Ti6CN5 (C2/m), (100) in-plane biaxial strain of -1% by PBEsol => density of states N(E) averaged over approximately EF ± 0.4 eV 0.354 states/eV per atom, strain-induced change in total energy 3.639 meV per atom, direction-averaged in-plane stress σip (positive for tension) -6.178 GPa
ordered Ru2Si0.5Ge0.5 (P-6m2), keeping the Co4SiGe lattice by PBE => calculated bandgap energy 0.00 eV
Ag3AsSe3 (R3c), +1.5% biaxial (0001) strain at constant perpendicular cell length by PBEsol => conduction-band effective mass 0.38 m_e
tetragonal molybdenum monoboride, (110) in-plane biaxial strain of -1.2% by LDA => lattice strain perpendicular to the (110) planes 0.660 %